Calculated properties

With HSE06, we obtain for NaMgP [No. 62] a computed minimum direct band gap of 2.54 eV.
With HSE06, we obtain for BaSrLu₂O₅ [No. 123] a net spin moment of 0.00 μB per atom.
Calculations on LuCo₆Ge₆ [No. 191] with r2SCAN yield a density of 9.46 g/cc, an energy relative to the most stable decomposition products of 55 meV per atom, a cohesive energy of the solid of 4.51 eV per atom and a DOS at the Fermi level of 0.34 per eV per atom.
Calculations on Pt₂NiAl [No. 123] with PBE yield a net spin moment of 0.17 μB per atom.
With HSEsol, we obtain for CsAlTe₂ [No. 122] a mean atomic volume of 38.4 A^3/atom.
Calculations on N₂S₅O₇ [No. 1] with r²SCAN+D4 yield a mean atomic volume of 16.9 A^3/atom.
With r2SCAN, we obtain for Sr₃Ru₂O₇F₂ [No. 13] a maximum spin polarization of the current over all directions of 0.0 %, a maximum altermagnetic splitting ΔE_max of 0.00 eV, an average altermagnetic spin splitting of 0.000 eV and a stabilization energy of the best altermagnetic state over the best non-altermagnetic state of -1.2 meV per magnetic atom.
Calculations on CaBe(CO₃)₂ [No. 81] with r2SCAN yield a shear modulus of 13 GPa and a modulus of elasticity in tension of 35 GPa.
Calculations on Cu3AsS4 [I-42m] with r²SCAN+rVV10 yield a density of 4.57 g/cc, an energy relative to the most stable decomposition products of 23 meV per atom, a cohesive energy of the solid of 3.76 eV per atom and a DOS at the Fermi level of 0.03 per eV per atom. In experiments on it, the density is 4.478 g/cm³ (lusonite, 298 K, mineral, pycnometric).
Calculations on Li2Os3B2 [Pbam] with PBE yield a density of 12.80 g/cc, an energy relative to the most stable decomposition products of 70 meV per atom, a cohesive energy of the solid of 5.91 eV per atom and a DOS at the Fermi level of 0.48 per eV per atom.
With r2SCAN, we obtain for double perovskite Ca₂NiReO₆ a max. atomic moment of 1.58 μB, a net magnetization of 0.10 T, a modulus of the electron spin polarization P(EF) of 100 % and a ferromagnetic stabilization energy relative to the lowest competing magnetic order of 12 meV per magnetic atom.
With r2SCAN, we obtain for Mn₂S₆O₂₁ [No. 146] a ΔEf of -1.38 eV per atom.
With HSE06, we obtain for YAlTe3 [R3m] a computed band gap of 1.19 eV.
With r²SCAN+D3, we obtain for Mg(OH)₂·H₂O [No. 1] a ΔEf of -1.55 eV per atom.
With r²SCAN+rVV10, we obtain for KYGeS₄ [No. 4] an incompressibility of 29 GPa.
Calculations on Rb₂AuAlAs₂ [No. 84] with r2SCAN yield a ΔEf of -0.65 eV per atom.